1. monoclinic Ca3Co4Ga2(110) (C2/m), 7.6 Å thick film: hybrid DFT (HSE06) electron work function 3.22 eV
2. trigonal CuZnOS(11-20) (P3m1), 5.0 Å thick film: vdW-DF2 electron work function 6.00 eV
3. tetragonal NiAg2Cu4(100) (I4mm), 5.5 Å thick film: r2SCAN+rVV10 (remark: doubtful: the cells may differ in a second way, such as a distortion that only some of them made, so their differences needn't come from the stated change) electron work function 4.48 eV
4. tetragonal YCo2Ge2(100) (P4/nmm), 4.0 Å thick film: DFT-PBEsol electron work function 4.22 eV
5. Y4AgAl3, (110) film, approx. thickness 10 Å, In instead of the outermost Al: HISS electron work function 3.47 eV
6. Mg3Y2Au4, (10-10) film, ≈8-Å-thick layer with the outermost Au substituted by Pd, indices in the ordered crystal's lattice basis: DFT-PBEsol electron work function 3.25 eV
7. monoclinic Fe2IrRh6(100) (C2/m), 12.4 Å thick film: BEEF-vdW electron work function 5.11 eV
8. rhombohedral Ni3Ge2(0001) (R-3m), 6.1 Å thick film: DFT (LDA) electron work function 4.83 eV
9. tetragonal Zr4NiCu(100) (I422), 9.8 Å thick film: hybrid DFT (HSE06) electron work function 3.11 eV
10. tetragonal Pt3Ag5(110) (P4/mmm), 7.9 Å thick film: DFT (r2SCAN) electron work function 4.60 eV
11. orthorhombic Cu2NiO3(010) (Pmmn), 18.7 Å thick film: DFT-PBEsol (remark: not the ground state) electron work function 4.83 eV
12. SnGeSe2, As substituting for Se (next to 2 Ge and 1 Sn) in a sheet, 1 in 16: SG4 electron work function 4.32 eV
13. tetragonal Mg2Rh2Si(100) (P4/mbm), 12.1 Å thick film: DFT (LDA) electron work function 4.04 eV
14. BaCu2Al, (11-20) film, about 13 Å thick (on the ordered crystal's own axes), with Sr for the outermost Ba: WC electron work function 3.11 eV
15. cubic MgMnRhPt(110) (F-43m), 8.6 Å thick film: DFT (LDA) electron work function 4.70 eV
16. hexagonal AuBi(10-10) (P63/mmc), 7.9 Å thick film: hybrid DFT (HSE06) electron work function 3.86 eV
17. orthorhombic Mg6Ga5Al(001) (Immm), 6.4 Å thick film: DFT-PBEsol electron work function 3.80 eV
18. tetragonal MgPd5Ag4(101) (P4/mmm), 12.3 Å thick film: hybrid DFT (HSE06) (remark: doubtful) electron work function 4.38 eV
19. Sc4PS4 (I4/m), (110) surface, 17.3 Å film: HSEsol electron work function 3.48 eV
20. orthorhombic UB2C(001) (Pmma), 4.1 Å thick film: rVV10+SOC electron work function 4.61 eV
21. monoclinic LaY5As6(010) (C2/m), 18.5 Å thick film: HISS electron work function 4.09 eV
22. PdV2Te6, W substituting for V in a sheet, 1 in 6: DFT-PBEsol electron work function 4.66 eV
23. ScNi2Ga (Fm-3m), (110) surface, 8.4 Å film: r2SCAN+rVV10 electron work function 3.90 eV
24. Hf2Nb3TiC6 (C2/m), (100) surface, 14.3 Å film: BEEF-vdW electron work function 3.82 eV
25. IrRhPd (P-3m1), (10-10) surface, 4.7 Å film: BEEF-vdW electron work function 5.37 eV
26. SrIr4Ga2Ge4, (001) film, ≈9-Å-thick layer with the outermost Ge substituted by Sn, indices in the ordered crystal's lattice basis: hybrid DFT (HSE06) (remark: doubtful: this k-mesh is coarse for a metal) electron work function 4.78 eV
27. tetragonal TaCoNi2(100) (I-4m2), 9.1 Å thick film: hybrid DFT (HSE06) electron work function 4.32 eV
28. rhombohedral AgIn12Bi6(0001) (R-3), 9.2 Å thick film: hybrid DFT (HSE06) electron work function 3.87 eV
29. rhombohedral Hf3ZrN3(11-20) (R3m), 8.0 Å thick film: hybrid DFT (HSE06) electron work function 3.44 eV
30. La5ScZn4, (110) film, approx. thickness 8 Å, Cd instead of the outermost Zn: DFT-PBEsol electron work function 3.42 eV
31. monoclinic TaW3Si8(001) (C2/m), 7.9 Å thick film: DFT (r2SCAN) electron work function 4.40 eV
32. hexagonal Pd2Sn(10-10) (P-62m), 12.8 Å thick film: DFT (r2SCAN) electron work function 4.62 eV